Computed values

With DFT-PBEsol, we obtain for ScGaAl2N4 (space group Pm) a lattice constant a of 5.142 Å, a unit-cell parameter b of 3.220 Å and a lattice parameter c of 5.600 Å.

Calculations on the (001) facet of Co₂NiCu₂ (space group Immm, orthorhombic) (film thickness 12.4 Å) with DFT (LDA) yield a calculated energy gap of 0.0 eV.

With MACE-MPA-0 (machine-learned potential), we obtain for InAl₂N₃ (space group Cm, monoclinic) a mean atomic volume of 12 Å^3/atom.

Calculations on a substitutional S impurity at the Cl site (S_Cl) (site 1 of 3) in K₆Cl₅Br (space group C2/m, monoclinic) (S doping level: 10%) with DFT-PBEsol yield a lattice constant a of 23.37 Å, a unit-cell parameter b of 4.445 Å, a lattice parameter c of 7.702 Å, an average nearest-neighbor distance at the 6-coordinate dopant site of 3.179 Å and an atomic volume change ΔΩ/Ω0 of 0.734 %.

With DFT (LDA), we obtain for a substitutional N impurity at the O site (N_O) (site 1 of 4) in HfTi₃O₈ (space group P2/m, monoclinic) (N doping level: 12.5%) a lattice constant a of 4.621 Å, a unit-cell parameter b of 3.005 Å, a lattice parameter c of 9.306 Å, an average nearest-neighbor distance at the 3-coordinate dopant site of 2.066 Å and an atomic volume change ΔΩ/Ω0 of 1.577 %.

Calculations on the (110) facet of gallium phosphide (GaP) (film thickness 5.8 Å) with DFT-PBE yield an E_vac − E_CBM of 4.9 eV. Experiment gives it an electron affinity of 3.45 eV (single crystal, (110) face, cleaved surface, approximate preliminary value, photoemission).

Calculations on a substitutional Li impurity at the Pd site (Li_Pd) in Pt₃Pd₂ (space group C2/m, monoclinic) (1-in-12 replacement) with r²SCAN+rVV10 (remark: doubtful: it includes the strain energy of another functional's geometry) yield a substitution energy of -1.4 eV.

Calculations on the (111) facet of fcc barium (film thickness 14.3 Å) with DFT-r2SCAN yield a nearest-neighbor distance averaged over all atoms of 4.467 Å, a slab thickness between the outermost nuclei of 10.94 Å and a shortest interatomic distance of 4.467 Å.